Calculated properties

1. InGaAl2P3As [Cm]: r2SCAN V/N 22.2 Å^3/atom
2. Ni1 Pt1 Ru2 [Cmmm, #65]: PBEsol V/N 13.2 Å^3/atom